Computed values

PBEsol ΔSCF on r²SCAN+rVV10 geometries predicts that a surface Al atom (bonded to 5 O; 1.4 Å below the adsorbate-free surface's top heavy atom) beside intact adsorbed WOCl4 on hydroxylated alpha-phase Al2O3 (0001) with 15.3 × 10¹⁴ bridging OH groups per cm² (adsorbed at an areal density of 0.73/nm²) (remark: its lab check passed, but had no case like this; its calibration, in a metal, may not carry over; a bond of the surface opens) has a core-level Al 2p3/2 binding energy (from the vacuum level of the adsorbate-free surface, calibrated to one measured line) of 77.74 eV.